Simulation summary

* AlN(0001) with 75% F coverage relative to the top-layer Al sites, surface Al atom (bonded to 3 N; 2.1 Å below the adsorbate-free surface's top heavy atom) beside intact adsorbed AlMe3, at a coverage of 1.00/nm²: PBEsol ΔSCF on r2SCAN+rVV10 geometries (remark: its lab check passed, but had no case like this; the slab has an unscreened polarization field; the slab's own field lowers the top's lines by roughly 0.55 eV against the substrate's; its calibration, in a metal, may not carry over; a bond of the surface opens) core-level Al 2p3/2 binding energy (from the vacuum level of the adsorbate-free surface, calibrated to one measured line) 80.61 eV